DFT results

GGA-PBE predicts that Nb2Li16N8O in R-3, rhombohedral (-0.8% biaxial strain in the (0001) plane) has a lattice strain Δd/d_0 of the (0001) planes of 0.686 %.
GGA-PBEsol predicts that AgK5S3 in P-62m, hexagonal (+1.5% biaxial strain in the (0001) plane) has a lattice strain Δd/d_0 of the (0001) planes of 0.003 %.
GGA-PBEsol gives AgIr8La3 in R3m, rhombohedral (+1.5% biaxial strain in the (0001) plane) a lattice strain Δd/d_0 of the (0001) planes of -1.195 %.
GGA-PBE gives Cu2Co3 in P3m1, trigonal (+2% biaxial strain in the (0001) plane) a lattice strain Δd/d_0 of the (0001) planes of -1.250 %.
rev-vdW-DF2 predicts that ZrMoS4 in P-6m2 (+2% biaxial strain in the (0001) plane) has a lattice strain Δd/d_0 of the (0001) planes of -0.770 %.
GGA-PBEsol predicts that ilmenite CdSnO3 in R-3 (-1.5% biaxial strain in the (0001) plane) has a lattice strain Δd/d_0 of the (0001) planes of 1.702 %.
rev-vdW-DF2 gives GeBiGaTe4 in R3m, rhombohedral (-2% biaxial strain in the (0001) plane) a lattice strain Δd/d_0 of the (0001) planes of 2.324 %.
GGA-PBE gives Mo4ZrHfN6 in P3m1, trigonal (+0.8% biaxial strain in the (0001) plane) a lattice strain Δd/d_0 of the (0001) planes of -0.429 %.
PBE+D3(BJ) gives ReMo2S6 in P3m1, trigonal (-3% biaxial strain in the (0001) plane) a lattice strain Δd/d_0 of the (0001) planes of 2.710 %.
GGA-PBE gives Ni2Ge in P6_3/mmc, hexagonal (+1% biaxial strain in the (0001) plane) a lattice strain Δd/d_0 of the (0001) planes of -0.664 %.
r2SCAN+D3(BJ) predicts that Hf2ZrTiSe8 in P-3m1 (-1.2% biaxial strain in the (0001) plane) has a lattice strain Δd/d_0 of the (0001) planes of 0.537 %.
GGA-PBEsol predicts that rhombohedral FeBiO3 in R3c, rhombohedral (-0.75% biaxial strain in the (0001) plane) has a lattice strain Δd/d_0 of the (0001) planes of 0.680 %.